gaseous Ga(NHtBu) (name: (tert-butylamido)gallium) was studied in ωB97M-V//ωB97X-D3(BJ) (remark: not checked against measurements), where its adiabatic ionization energy equals 7.65 eV.